DFT results

1. Ir growth on Ir(211) by thermal ALD with alternating Ir(CH2CHCHCH2)Cp and NH3 pulses, doses: 10 Pa for 2 s then 100 Pa for 10 s, with 5 s purges: a mean-field microkinetic model on RPBE//rev-vdW-DF2 (worse than guessing on published processes) (remark: this model missed its lab check; every site acts as a step edge in the model; the precursor already loosens a ligand as it lands; the model has no sink for the precursor's carbon, so any that stays limits growth; no growth of Ir, with solid C favoured; that may be false, as this functional puts deposition too far uphill; not yet steady) net Ir loading per cycle at T = 100 °C 0.0062 atoms/nm²
2. Cu (#225), adsorbed atomic N on the (100) surface, unreconstructed, with the step along [011], on the vicinal (9 -1 1) surface with terraces 11.4 Å wide, one N per 7.6 Å of step, with N in the terrace's middle, bonded to 4 Cu of the terrace and 1 Cu beneath the surface: PBEsol height h above the ideal (unrelaxed) terrace 0.48 Å, minimum N-Cu distance 1.89 Å
3. a 6-atom Fe cluster on bare TiN(111), ending in Ti, unreacted with the surface: RPBE (remark: the same calculation in r2SCAN+rVV10 missed its lab check; the slab's magnetism may be an artefact; its magnetic state differs between methods) energy of the heaped or upright form less the flat-lying form 0.34 eV
4. HCOOH adsorbed on Si(100)-(2×1), with one H on each dimer atom, coverage 0.85 per nm², intact: r2SCAN+rVV10 (remark: at best metastable, as a reacted form is lower in r2SCAN+rVV10) distortion energy of the surface on adsorption 0.02 eV, molecular deformation energy on adsorption 0.01 eV, adsorbate-surface interaction energy E_int at the adsorbed geometry -0.34 eV, ΔEc,nl on adsorption (nonlocal dispersion term) -0.16 eV, ΔE_ZPE on adsorption 0.02 eV, highest harmonic vibrational frequency of the adsorbate 3541 cm-1
5. amorphous gallium-zinc oxide (2:1 Ga:Zn), O atom (neighbours Ga at 1.91 Å (which has 4 O), Ga at 1.94 Å (4 O), Ga at 1.96 Å (4 O); 2.22 Å from the defect) at an O vacancy (charge +1; the missing O was bonded to 3 Ga; nearest metals Ga at 1.6 Å, Ga at 1.8 Å, Ga at 1.9 Å, Ga at 3.3 Å and Zn at 3.5 Å): HSE06 on r2SCAN geometries (remark: a learned potential made the glass; it may ionize in a larger cell; this form is never the stable one in HSE06) s-projected atomic spin population (PAW sphere) 0.014 electrons, np↑ − np↓ within the atomic PAW sphere 0.045 electrons
6. the reaction AlH(N(CH3)2)2* → Al(N(CH3)2)2* + H* on Al-terminated γ-TiAl(110): rev-vdW-DF2 (remark: this method puts whole depositions too far uphill) reaction energy E_rxn, non-interacting separate adsorbates -0.36 eV
7. formation of cyclo[CH2CH2CH2CHCH]* and H* from cyclo[CH2CH2CH2CH2CH]* on the CoSi2(110) facet with Co/Si termination: harmonic transition-state theory on RPBE//rev-vdW-DF2 log10 of the forward rate constant in s⁻¹ at 200 °C 7.0, log10 of the forward rate constant in s⁻¹ at 300 °C 8.1, log10 of the forward rate constant in s⁻¹ at 400 °C 8.9, lg(k_rev/s⁻¹) at 300 °C, site-normalised, unit coverages 6.5
8. dissociative electron capture by gaseous AsOCl3 to give AsOCl2⁻ and atomic chlorine: ωB97M-V//ωB97X-D3(BJ) (remark: not checked against measurements) thermochemical reaction threshold ΔE(0 K) -1.43 eV